Crystal, System, Method, Total energy with respect to the P4mm structure [meV per atom]
cubic perovskite barium metatitanate, started as Pmmm, SevenNet-0 (machine-learned potential), 12.15
cubic perovskite lead(II) titanate, started as Pmmm, GGA-PBE, 34.00